- Ga$_7$AlAs$_8$ (No. 216), substitutional Mo impurity at the Ga site (Mo$_\text{Ga}$), ordered compound, not a random alloy, Wyckoff site 4a, 4 × As at d$_{avg}$ = 2.46 Å: DD-RSH-CAM zero-phonon transition energy for hole capture by the q = 0 defect 0.97 eV, Franck-Condon shift d$_{FC}$ for capture of a hole by a center of charge 0 0.19 eV, average phonon energy for hole capture in charge state 0 22 meV, lower bound on the Huang–Rhys factor S for hole capture in charge state 0 8.3, classical barrier for nonradiative hole capture in charge state 0 0.83 eV, PL band maximum ħω_max for radiative capture of a VBM hole in charge state 0 0.78 eV
- Zn$_4$SeS$_3$ (No. 215), substitutional Zr impurity at the Zn site (Zr$_\text{Zn}$), chemically ordered alloy: r²SCAN with HSE06 band edges zero-phonon transition energy for hole capture by the q = +1 defect 1.63 eV, Franck-Condon shift d$_{FC}$ for capture of a hole by a center of charge +1 0.38 eV, average phonon energy for hole capture in charge state +1 34 meV, lower bound on the Huang–Rhys factor S for hole capture in charge state +1 11.3, classical barrier for nonradiative hole capture in charge state +1 1.03 eV, FWHM at 300 K of the luminescence from hole capture by a centre of charge +1 0.35 eV
- Ga$_3$AlP$_4$ (No. 215), Ta interstitial (Ta$_\text{i}$), chemically ordered alloy: DD-RSH-CAM (remark: a lower state may be missing; this method missed its lab check on levels) ZPL energy for electron capture by the +2 charge state 1.25 eV, E$_{rel}$ (e⁻ capture at q = +2) 0.15 eV, average phonon energy for electron capture in charge state +2 30 meV, lower bound on the electron–phonon coupling strength (Huang–Rhys S) for electron capture at defect charge +2 4.9, classical activation energy for non-radiative electron capture by a centre of charge +2 2.04 eV, E$_{em}$ (radiative e⁻ capture, initial charge +2) 1.10 eV
- PZT 50/50 (Pb$_2$ZrTiO$_6$) (No. 160), substitutional Fe impurity at the Zr site (Fe$_\text{Zr}$): r²SCAN with HSE06 band edges (remark: this method missed its lab check on levels) zero-phonon transition energy for hole capture by the q = -2 defect 2.67 eV, Franck-Condon shift d$_{FC}$ for capture of a hole by a center of charge -2 0.72 eV, average phonon energy for hole capture in charge state -2 64 meV, classical barrier for nonradiative hole capture in charge state -2 1.31 eV, FWHM at 300 K of the luminescence from hole capture by a centre of charge -2 0.55 eV
- Al$_4$Sb$_3$As (No. 215), substitutional Ca impurity at the Al site (Ca$_\text{Al}$), chemically ordered alloy: DD-RSH-CAM (remark: not converged with the cell's size; this method missed its lab check on levels) ZPL energy for electron capture by the 0 charge state 1.23 eV, E$_{rel}$ (e⁻ capture at q = 0) 0.26 eV, average phonon energy for electron capture in charge state 0 20 meV, classical activation energy for non-radiative electron capture by a centre of charge 0 0.92 eV, E$_{em}$ (radiative e⁻ capture, initial charge 0) 0.97 eV, PL FWHM (300 K, electron capture, initial charge 0) 0.28 eV
- Mg$_3$CdTe$_4$ (No. 215), substitutional Y impurity at the Cd site (Y$_\text{Cd}$), chemically ordered alloy: DD-RSH-CAM (remark: a lower state may be missing; a charge may not be stable; this method missed its lab check on levels) zero-phonon transition energy for hole capture by the q = 0 defect 3.13 eV, Franck-Condon shift d$_{FC}$ for capture of a hole by a center of charge 0 0.69 eV, average phonon energy for hole capture in charge state 0 20 meV, lower bound on the Huang–Rhys factor S for hole capture in charge state 0 34.9, classical barrier for nonradiative hole capture in charge state 0 2.14 eV, PL band maximum ħω_max for radiative capture of a VBM hole in charge state 0 2.43 eV
- MgZn$_7$Se$_8$ (No. 216), substitutional Ir impurity at the Zn site (Ir$_\text{Zn}$), atomically ordered alloy, substitution at the 4b Wyckoff site, 4 neighbouring Se atoms, average site–Se distance 2.47 Å: HSE06 ZPL energy for electron capture by the +1 charge state 1.81 eV, E$_{rel}$ (e⁻ capture at q = +1) 0.31 eV, average phonon energy for electron capture in charge state +1 24 meV, lower bound on the electron–phonon coupling strength (Huang–Rhys S) for electron capture at defect charge +1 12.6, classical activation energy for non-radiative electron capture by a centre of charge +1 1.82 eV, E$_{em}$ (radiative e⁻ capture, initial charge +1) 1.50 eV
- luzonite Ga3AlAs4 (P-43m), vanadium (V, which isn't a vacancy) on Ga's site, an ordered alloy: DD-RSH-CAM (remark: this method missed its lab check on levels) zero-phonon transition energy for hole capture by the q = -1 defect 1.21 eV, Franck-Condon shift d$_{FC}$ for capture of a hole by a center of charge -1 0.21 eV, average phonon energy for hole capture in charge state -1 25 meV, lower bound on the Huang–Rhys factor S for hole capture in charge state -1 8.3, classical barrier for nonradiative hole capture in charge state -1 1.22 eV, PL band maximum ħω_max for radiative capture of a VBM hole in charge state -1 1.00 eV
- Dy2O3 (Ia-3), interstitial Ru: r²SCAN with HSE06 band edges (remark: a lower state may be missing) zero-phonon transition energy for hole capture by the q = +1 defect 3.60 eV, Franck-Condon shift d$_{FC}$ for capture of a hole by a center of charge +1 1.39 eV, average phonon energy for hole capture in charge state +1 49 meV, lower bound on the Huang–Rhys factor S for hole capture in charge state +1 28.1, classical barrier for nonradiative hole capture in charge state +1 0.88 eV, FWHM at 300 K of the luminescence from hole capture by a centre of charge +1 0.72 eV
- magnesium aluminum oxide spinel (No. 227), substitutional Sr impurity at the Al site (Sr$_\text{Al}$): DD-RSH-CAM (remark: a lower state may be missing; this method missed its lab check on levels) ZPL energy for electron capture by the 0 charge state 6.69 eV, E$_{rel}$ (e⁻ capture at q = 0) 1.41 eV, average phonon energy for electron capture in charge state 0 71 meV, lower bound on the electron–phonon coupling strength (Huang–Rhys S) for electron capture at defect charge 0 19.8, classical activation energy for non-radiative electron capture by a centre of charge 0 4.94 eV, E$_{em}$ (radiative e⁻ capture, initial charge 0) 5.28 eV
- MgZnSe$_2$ (No. 115), O interstitial (O$_\text{i}$), chemically ordered alloy: DD-RSH-CAM (remark: a lower state may be missing; this method missed its lab check on levels) ZPL energy for electron capture by the +1 charge state 3.19 eV, E$_{rel}$ (e⁻ capture at q = +1) 0.66 eV, average phonon energy for electron capture in charge state +1 48 meV, classical activation energy for non-radiative electron capture by a centre of charge +1 2.43 eV, E$_{em}$ (radiative e⁻ capture, initial charge +1) 2.53 eV, PL FWHM (300 K, electron capture, initial charge +1) 0.49 eV
- Aurivillius-phase SBT (No. 36), substitutional Mn impurity at the Bi site (Mn$_\text{Bi}$): r²SCAN with HSE06 band edges (remark: this method missed its lab check on levels) ZPL energy for electron capture by the +1 charge state 2.27 eV, E$_{rel}$ (e⁻ capture at q = +1) 1.42 eV, average phonon energy for electron capture in charge state +1 68 meV, classical activation energy for non-radiative electron capture by a centre of charge +1 0.13 eV, PL FWHM (300 K, electron capture, initial charge +1) 0.79 eV